Crystal & Symmetry & Method & Formation energy [eV per atom] \\
\hline
NaLiB$_{2}$C$_{2}$ & Pbam & r2SCAN & -0.18 \\
Hf$_{2}$Ta$_{2}$CN$_{3}$ & R$\bar{3}$m & r2SCAN & -1.38 \\
Co8Ni & I4/mmm & r2SCAN & 0.01 \\
Si$_{5}$P$_{3}$H$_{3}$ & P6$_{3}$ & r2SCAN & -0.07 \\
TaSiAs & P4/nmm & r²SCAN+rVV10 & -0.57 \\
Hf3VB8 & P6/mmm & LDA & -1.00 \\
PtGeSe & Pca2$_{1}$ & HSE06 & -0.67 \\
Ag2Ru3Te7 & Pmn21 & r2SCAN & -0.25 \\